Computed values

| compound | symmetry | functional | magnetization M [μ_B/atom] |
|---|---|---|---|
| Cs2Zr(BO3)2 | R-3m | r2SCAN+rVV10 | 0.00 |